Computed values

Crystal & Symmetry & Method & Magnitude of C$_Q$(Rb) [MHz] & Highest Rb NQR frequency [MHz] & Electric field gradient V$_{zz}$ at Mn [×10²¹ V/m²] & (V$_{xx}$ − V$_{yy}$)/V$_{zz}$ at the Mn site & Magnitude of C$_Q$(Mn) [MHz] & Highest Mn NQR frequency [MHz] \\
\hline
CsRbMnBr4 & P21/m & r2SCAN+U+rVV10 & 9.36 & 5.02 & -1.04 & 0.89 & 8.29 & 2.23 \\